Calculated properties

Within HSE06 on r2SCAN geometries, an In atom (with a share of the trapped electrons; neighbours O at 2.14, 2.21, 2.30 and 2.42 Å; nearest metal Zn at 2.61 Å; 4.13 Å from the defect) at an O vacancy holding one H (charge -1; as H on metal; the missing O was bonded to 1 Ga and 2 Zn; nearest metals Ga at 1.6 Å, Zn at 2.4 Å, Zn at 2.8 Å, Zn at 3.3 Å and Ga at 3.3 Å) in amorphous InGaZnO4 with a low mass density of 5.53 g cm⁻³ (remark: such values missed their lab check, which had only other elements; a learned potential made the glass; metals trap two of the electrons, and in HSE06 such forms are almost never as stable as charge +1) is found to have a ¹¹⁵In nuclear quadrupole coupling constant (C_Q) of -257 MHz and an electric field gradient asymmetry parameter of 0.06.